Calculated properties

Within GGA-PBEsol, NdAu2Ge2 in I4/mmm is found to have a calculated density of 11.37 g cm⁻³, a mean nearest-neighbour distance of 2.674 Å, an a-axis lattice constant of 4.374 Å, a c lattice constant of 10.44 Å and a mean distance between the germanium site and the 5 closest atoms of 2.561 Å.
Within GGA-PBEsol, AlB3As4 in P-43m (-3% biaxial strain in the (001) plane) is found to have a calculated density of 4.889 g cm⁻³, a mean nearest-neighbour distance of 2.124 Å, a d_min(Al–first shell) of 2.297 Å, a longest Al–neighbour distance in the first coordination sphere of 2.297 Å and a lattice strain perpendicular to the (001) planes of 2.071 %.
NbTaTi2Si4 in Pmmm was studied in r²SCAN, where its calculated density equals 6.627 g cm⁻³, its mean nearest-neighbour distance equals 2.576 Å, its a-axis lattice constant equals 3.567 Å, its b lattice parameter equals 4.514 Å, its c lattice constant equals 7.500 Å and its mean distance between the niobium site and the 12 closest atoms equals 2.802 Å.
Within r²SCAN, Ca3In in Fm-3m (-1% biaxial strain in the (001) plane) is found to have a calculated density of 3.015 g cm⁻³, a mean nearest-neighbour distance of 3.478 Å, a d_min(Ca–first shell) of 3.478 Å, a longest Ca–neighbour distance in the first coordination sphere of 3.478 Å and a lattice strain perpendicular to the (001) planes of 1.292 %.